First-principles data

Compound & Space group & Case & Functional & Near-Fermi-level density of states (DOS, window half-width ≈ 0.4 eV) [states/eV per atom] \\
\hline
V2AlC MAX phase & P63/mmc & P substituting for C, 1 in 8 & r²SCAN+D3(BJ)-ATM & 0.579 \\
Ni2TiSrSb2 & No. 160 & neutral Ni(Sb) center (4-fold site), 24-atom host supercell & vdW-DF-cx & 0.415 \\